DFT results

crystal & symmetry & case & theory & remark & result \\
\hline
okayamalite (Ca$_2$SiB$_2$O$_7$) & - & germanium dopant on a boron site, at the chemical potential limit most favorable to the defect & r2SCAN with HSE06 band edges & - & energy of formation for net charge +1 with the electron chemical potential at the VBM -2.07 eV \\
O4 Sn1 Zn2 & Cmmm & aluminum dopant on a zinc site, at the chemical potential limit most favorable to the defect & r2SCAN with HSE06 band edges & further charges may be stable & energy of formation for net charge 0 with the electron chemical potential at the VBM 0.46 eV \\
Bi25 Ga1 O39 & P1 & nickel dopant on a gallium site, at the chemical potential limit most favorable to the defect & r2SCAN with HSE06 band edges & - & energy of formation for net charge +3 with the electron chemical potential at the VBM -0.93 eV; energy of formation for net charge +2 with the electron chemical potential at the VBM -0.67 eV; energy of formation for net charge +1 with the electron chemical potential at the VBM 0.07 eV \\
O7 P2 Zr1 & Pnnm & niobium dopant on a zirconium site, at the chemical potential limit most favorable to the defect & r2SCAN with HSE06 band edges & The perfect crystal gains by a distortion that a defect or a carrier set off in another calculation, so it is probably unstable at 0 K, and these numbers are for the undistorted form & energy of formation for net charge +1 with the electron chemical potential at the VBM -3.34 eV; energy of formation for net charge 0 with the electron chemical potential at the VBM 0.57 eV; energy of formation for net charge -1 with the electron chemical potential at the VBM 5.72 eV; energy of formation for net charge -2 with the electron chemical potential at the VBM 12.29 eV \\
Ga1 La3 O6 & Cmc2$_1$ & lanthanum-on-gallium antisite defect, at the chemical potential limit most favorable to the defect & r2SCAN with HSE06 band edges & - & energy of formation for net charge +1 with the electron chemical potential at the VBM 0.50 eV \\
Ga1 La1 O1 S2 & Pbcm & sulfur-on-oxygen antisite defect, at the chemical potential limit most favorable to the defect & r2SCAN with HSE06 band edges & - & energy of formation for net charge 0 with the electron chemical potential at the VBM 1.26 eV \\
gamma-Ge$_3$N$_4$ & Fd-3m & germanium-on-nitrogen antisite defect, in equilibrium with the host's decomposition products & r2SCAN with HSE06 band edges & - & energy of formation for net charge +3 with the electron chemical potential at the VBM 0.96 eV \\
F1 La3 Mo4 O16 & P-1 & niobium dopant on a molybdenum site, Wyckoff 2i, x = 0.31, y = 0.09, z = 0.01, growth conditions giving the defect its lowest formation energy & r2SCAN with HSE06 band edges & further charges may be stable & energy of formation for net charge 0 with the electron chemical potential at the VBM 2.40 eV; energy of formation for net charge -1 with the electron chemical potential at the VBM 3.66 eV \\
wadsleyite (Mg2SiO4) & Imma & Si vacancy, in the growth that favours it most & r2SCAN with HSE06 band edges & - & energy of formation for net charge +2 with the electron chemical potential at the VBM 4.04 eV; energy of formation for net charge +1 with the electron chemical potential at the VBM 4.88 eV; energy of formation for net charge 0 with the electron chemical potential at the VBM 6.66 eV; energy of formation for net charge -1 with the electron chemical potential at the VBM 9.94 eV \\
O3 W1 & P-42$_1$m & fluorine dopant on an oxygen site, site 4e, (x, y, z) = (0.24, 0.74, 0.51), μ limit with the lowest defect E$_{form}$ & r2SCAN with HSE06 band edges & further charges may be stable; The perfect crystal gains by a distortion that a defect or a carrier set off in another calculation, so it is probably unstable at 0 K, and these numbers are for the undistorted form; Its formation energy is below zero at every Fermi level, so either the crystal takes up this defect in bulk, or a competing phase that would limit it isn't listed & energy of formation for net charge 0 with the electron chemical potential at the VBM -0.17 eV \\
Ca2 O10 Si2 Sn1 Ti1 & P-1 & lanthanum dopant on a calcium site, at the chemical potential limit most favorable to the defect & r2SCAN with HSE06 band edges & further charges may be stable & energy of formation for net charge 0 with the electron chemical potential at the VBM 0.72 eV \\
Li2Ti6O13 & C2/m & interstitial O, in the growth that favours it most & r2SCAN with HSE06 band edges & - & energy of formation for net charge +1 with the electron chemical potential at the VBM 0.25 eV \\